Calculated properties

Q: What does rev-vdW-DF2 give for Si(CH3)(N(C(CH3)(NCH3))(CH3)) adsorbed on Cu(111)?
A: The smallest bond length between N of the adsorbate and Cu of the surface is 2.07 Å, the smallest bond length between Si of the adsorbate and Cu of the surface is 2.26 Å, the longest intra-adsorbate C-N bond length is 1.47 Å, the intra-adsorbate C–C bond length is 1.51 Å, the nitrogen–silicon bond length in the adsorbate is 1.84 Å and the silicon–carbon bond length in the adsorbate is 1.89 Å.